{"compound": "Nb6WIr", "space_group": "Amm2", "system": "Sn incorporated on the Nb sublattice (site 2 of 4), doped with 16.7% tin", "method": "AM05", "mean density of states in a window of roughly ±0.4 eV centred on EF [states/eV per atom]": 0.775}
{"compound": "CrTi2ZrN4", "space_group": "R3m", "method": "HSE06", "mean density of states in a window of roughly ±0.4 eV centred on EF [states/eV per atom]": 0.236, "electron spin polarization in an energy window around EF [%]": -16.86, "maximum local spin moment [μ_B]": 2.408}
{"compound": "Pd2CuSn", "space_group": "P4/mmm", "method": "optB88-vdW", "mean density of states in a window of roughly ±0.4 eV centred on EF [states/eV per atom]": 0.420}
{"compound": "ordered In2.5Al0.5N2As", "space_group": "P3m1", "method": "LDA", "mean density of states in a window of roughly ±0.4 eV centred on EF [states/eV per atom]": 0.170}